Within DFT-PBEsol, ordered In0.5Al0.5Sb (P3m1) is found to have an average electron effective mass of 0.04 m_e.

Within rMGGAC, AgBGe4N4 (P-43m) is found to have an average electron effective mass of 0.50 m_e.

SiC (P-4m2) was studied in N12, where its calculated band gap equals 0.00 eV. As measured, SiC (phase not stated) has a band gap of 3.0 eV (indirect).

BeHg4Se5 (I-4) was studied in DFT-HSE06, where its calculated minimum vertical band gap equals 0.595 eV.

SnGe2SiO8 (Cmmm) was studied in MACE-MPA-0 (machine-learned potential), where its average volume per atom equals 9.9 A^3/atom.

Pb2ZrSnO6 (Pm) was studied in SevenNet-l3i5 (machine-learned potential), where its average volume per atom equals 14.8 A^3/atom.

Within HLE16, AuGaOS (P21/c) is found to have a photon energy at which the absorption coefficient reaches 10 μm⁻¹ of 4.210 eV, a reflectance (589 nm) of 14.48 %, a refractive index at a wavelength of 589 nm of 2.228, an imaginary part of the refractive index at 589 nm of 0.000, a refractive index at a wavelength of 193 nm of 1.976 and an imaginary part of the refractive index at 193 nm of 1.443.

Within DFT-HSE06, ZnWO4 (P1) is found to have a heat of formation of -1.86 eV per atom. In the lab, ZnWO4 (monoclinic, P2/c) shows a formation enthalpy of -1273.8 kJ/mol (298 K).